Computed values

Crystal  Symmetry  Theory  Remark  Highest Γ-point phonon frequency [cm⁻¹]
PtCoAl  P$\bar{6}$2m  r²SCAN  without LO-TO splitting  464